{"formula": "4H-SiC:Mg (P63mc, 1.56% of C sites, [Mg] = 7.6×10²⁰ cm⁻³)", "case": "dopants neutral and periodically repeated, site with 4 Si nearest neighbours (hexagonal), cell held at the undoped r2SCAN lattice, Wyckoff site symmetry m, SOC off", "xc": "LAK on r²SCAN geometries", "remark": "not checked against measurements; another form is close in energy, and other methods may prefer it", "calculated mean energy of the second-lowest minority-spin impurity band in the gap (above the valence band edge) [eV]": 2.47, "calculated bottom of the second-lowest minority-spin impurity band in the gap (above the valence band edge) [eV]": 2.40, "calculated top of the second-lowest minority-spin impurity band in the gap (above the valence band edge) [eV]": 2.51, "filling of the second-lowest minority-spin impurity band in the gap [%]": 0.0, "share on Mg of the second-lowest minority-spin impurity band in the gap [%]": 8, "share on Mg's neighbors of the second-lowest minority-spin impurity band in the gap [%]": 43}
{"formula": "Cd-doped 4H-SiC (P6₃mc, 1.3×10²¹ cm⁻³, 2.78% of Si sites substituted)", "case": "ordered neutral h-site dopants, 4 C neighbors, undoped-host lattice (r2SCAN), site sym. 3m, w/o SOC", "xc": "LAK on r²SCAN geometries", "remark": "not checked against measurements; another form is close in energy, and other methods may prefer it; the valence band edge is ill-defined", "calculated mean energy of the second-lowest minority-spin impurity band in the gap (above the valence band edge) [eV]": 0.69, "calculated bottom of the second-lowest minority-spin impurity band in the gap (above the valence band edge) [eV]": 0.56, "calculated top of the second-lowest minority-spin impurity band in the gap (above the valence band edge) [eV]": 1.12, "filling of the second-lowest minority-spin impurity band in the gap [%]": 3, "share on Cd of the second-lowest minority-spin impurity band in the gap [%]": 20, "share on Cd's neighbors of the second-lowest minority-spin impurity band in the gap [%]": 41}
{"formula": "GaN (hexagonal, P63mc) with 2.78% Sn occupancy on the N site (1.2×10²¹ cm⁻³)", "case": "neutral dopants on a regular lattice, r2SCAN cell of the dopant-free crystal, SOC off", "xc": "r2SCAN meta-GGA", "remark": "not checked against measurements", "calculated mean energy of the second-lowest minority-spin impurity band in the gap (above the valence band edge) [eV]": 1.63, "calculated bottom of the second-lowest minority-spin impurity band in the gap (above the valence band edge) [eV]": 1.36, "calculated top of the second-lowest minority-spin impurity band in the gap (above the valence band edge) [eV]": 2.20, "filling of the second-lowest minority-spin impurity band in the gap [%]": 87, "share on Sn of the second-lowest minority-spin impurity band in the gap [%]": 35, "share on Sn's neighbors of the second-lowest minority-spin impurity band in the gap [%]": 25}